Calculated properties

Ga_i point defect near the interface of a-Al₂O₃ on a-InGa₃Zn₂O₈, 6.8 Å into the amorphous InGa3Zn2O8 from interface 1, bonded to 4 O at charge +3, bonded to 1 In + 3 O at charge +1
functional: HSE
remark: one site in one model; a metastable level; includes a wider rearrangement of the stack; not converged with the cell's size; this method missed its lab check
transition level above valence band of amorphous InGa3Zn2O8 (+2/+1): 1.61 eV
transition level below conduction band of amorphous InGa3Zn2O8 (+2/+1): 1.25 eV
transition level above valence band of amorphous Al2O3 (+2/+1): 1.39 eV
transition level below conduction band of amorphous Al2O3 (+2/+1): 4.04 eV

defect complex of an oxygen vacancy and an added nitrogen atom near the a-HfO₂/a-InGa₃Zn₂O₈ heterointerface, 0.1 Å from interface 2 on the amorphous HfO₂ side
functional: TASK
remark: one site in one model; the glass itself may hold the carrier; the passivant doesn't stay bonded at the defect; the defect moves or rebonds away from this site; includes a wider rearrangement of the stack; its depth differs with its charge; the same calculation in HSE06 missed its lab check
transition level above valence band of amorphous InGa3Zn2O8 (+5/+4): 0.52 eV